According to DFT-r2SCAN, ZrTaN (P4/nmm) has an unscreened plasma energy of the conduction electrons of 5.26 eV, a smallest eigenvalue of the unscreened plasma frequency tensor of 4.57 eV, a plasmonic quality factor −ε1/ε2 at 633 nm of 0.31, an opaque-surface solar absorptance α_sol of 41 %, a luminous transmittance of a 10 nm thick film of 31 % and a ⟨ε2^inter⟩ (800–2500 nm) of 27.
According to DFT-r2SCAN, Nb4ZnC2Sb (P-6m2) has an unscreened plasma energy of the conduction electrons of 3.05 eV, a smallest eigenvalue of the unscreened plasma frequency tensor of 2.95 eV, a lowest bulk plasmon energy of 18.65 eV, a plasmonic quality factor −ε1/ε2 at 633 nm of 0.04, an opaque-surface solar absorptance α_sol of 43 % and a luminous transmittance of a 10 nm thick film of 23 %.
At the DFT-r2SCAN level, Pd₆AuZn₅ (Immm) shows an unscreened plasma energy of the conduction electrons of 6.24 eV, a smallest eigenvalue of the unscreened plasma frequency tensor of 5.31 eV, a plasmonic quality factor −ε1/ε2 at 633 nm of 0.47, an opaque-surface solar absorptance α_sol of 34 %, a luminous transmittance of a 10 nm thick film of 33 % and a spectral width of the indefinite-permittivity range of 0.00 eV.
At the DFT-r2SCAN level, CaPdAu6 (P4/mmm) shows an unscreened plasma energy of the conduction electrons of 5.69 eV, a smallest eigenvalue of the unscreened plasma frequency tensor of 5.56 eV, a plasmonic quality factor −ε1/ε2 at 633 nm of 0.74, an opaque-surface solar absorptance α_sol of 31 %, a luminous transmittance of a 10 nm thick film of 37 % and a spectral width of the indefinite-permittivity range of 0.00 eV.